At the SevenNet-0 (machine-learned potential) level, ScCu2InO4 [C2/m] (+1.2% biaxial strain in the (100) plane) shows an average volume per atom of 13.9 Å3/atom. According to PET-MAD-S 1.6 (machine-learned potential), orthorhombic Ti$_{4}$CN$_{3}$ [Cmmm, orthorhombic] has an average volume per atom of 9.7 Å3/atom. At the MACE-MPA-0 (machine-learned potential) level, rhombohedral Sc$_{2}$InGaO$_{6}$ [R3, rhombohedral] (uniaxial [11$\bar{2}$0] strain of -0.75%) shows a strain energy per atom of 0.432 meV atom⁻¹ and a σ$_{uniaxial}$ (tensile > 0) of -1.515 GPa. According to r2SCAN+D4, cubic Mg$_{2}$SiO$_{4}$ [Fd$\bar{3}$m, cubic] ([001], [110] shear strain component = +3.6%) has a lowest zone-center optical phonon frequency (negative if imaginary) of 207.9 cm⁻¹.